## Mo(110) with 3.6 F per nm² on its terrace, etch step *MoF2 + *F → MoF3(g) (the Mo is an adatom, and takes F from the terrace), 1.12 nm² cell
r²SCAN+rVV10 results
r(Mo-F) at the TS, bond formed: 2.22 Å
Mo–F distance at the saddle point, shorter of two bonds broken by the reaction: 2.66 Å
Mo–F distance at the saddle point, longer of two bonds broken by the reaction: 3.46 Å
minimum possible magnitude of the TS imaginary frequency: 112 cm⁻¹